DFT results

| Crystal | Space group | System | Theory | Remark | Result |
|---|---|---|---|---|---|
| elementary step CHNH2* → NH2* + CH* on TiN(100) with mixed N/Ti termination | - | - | optB88-vdW//rev-vdW-DF2 | not checked against measurements | reaction energy E_rxn, non-interacting separate adsorbates 0.18 eV |
| wurtzite AlN | P63mc | Mo on Al's site | r2SCAN with HSE06 band edges | less sure for a partly filled d or f shell; the host's gap may be too narrow | trap level Et − Ev (+1/+2) 1.80 eV; trap depth Ec − Et (+1/+2) 3.80 eV; trap level Et − Ev (0/+1) 3.94 eV; trap depth Ec − Et (0/+1) 1.66 eV; trap level Et − Ev (-1/0) 4.43 eV; trap depth Ec − Et (-1/0) 1.17 eV |
| Si-terminated (112) slab of tetragonal MoSi2 with F substituted at one Si site 0.5 Å below the surface | - | F does not stay on-site when relaxed | r2SCAN+rVV10 on rescaled rev-vdW-DF2 geometries | the same calculation in rev-vdW-DF2 missed its lab check on pure metals; metastable, as a structure with a displaced host atom lies lower | incorporation energy of F in place of Si (F supplied by gaseous HF minus ½ H2, displaced atom going to crystalline Si) -0.24 eV; E_seg (vs. equivalent site 4.4 Å deep, negative when this site is preferred) -3.71 eV |
| NF3 precursor or reactant on an unpassivated cubic TaN (100) surface, distorted | - | coverage 0.65 per nm², reacted: split into N (on Ta) and 3 × F (on Ta), 3 F-N bonds opened | r2SCAN+rVV10 | the thin slab distorts; the surface is metastable, as it has a lower form | shortest N(adsorbate)-Ta(surface) bond length 1.83 angstrom; shortest F(adsorbate)-Ta(surface) bond length 1.88 angstrom |
| amorphous SiO2 with 4.1 OH per 100 Å² of surface | - | reaction O-H* + MoOF4 → O-MoOF3* + HF at a full inhibitor layer of acetic acid (bound by AcOH + OH* → C2H3O2* + H2O; 3.4 per nm²), less one molecule per cell,, at a gas pressure of 10 Pa, in a 1.45 nm² simulation cell | transition-state theory on ωB97M-V//r2SCAN+rVV10 | not checked against measurements; one patch of a glass that a learned potential made; the slab has a lower form; with estimated vibrations | log₁₀ of the net reaction rate per surface site (s⁻¹) at 250 °C, side reactions ignored -2.0; log₁₀ of the net reaction rate per surface site (s⁻¹) at 400 °C, side reactions ignored -1.7; log₁₀ of the net reaction rate per surface site (s⁻¹) at 550 °C, side reactions ignored -1.5 |
| gas-phase dissociative electron attachment e⁻ + Ni(MeCp)(OH) → Ni(OH) + MeCp⁻ | - | - | B2GP-PLYP-D3(BJ)//ωB97X-D3(BJ) | not checked against measurements; spin-contaminated; an electronic state is unsure | 0 K thermochemical limit for the reaction 2.13 eV |
| Al2Y | Fd-3m, no. 227 | complex of one Y atom on an Al site and one Al vacancy | DFT-r2SCAN | this method missed its lab check on diffusion in compounds | E_mig 1.57 eV; Ea of diffusion including the defect formation energy, stoichiometric compound at 300 °C 4.85 eV |
| gas-phase reaction Hf(iBu)Cl3 → HfHCl3 + Me2C=CH2 | - | - | CCSD(T)//PBE0-D3(BJ) | not checked against measurements | 298 K reaction enthalpy 120.6 kJ mol⁻¹ |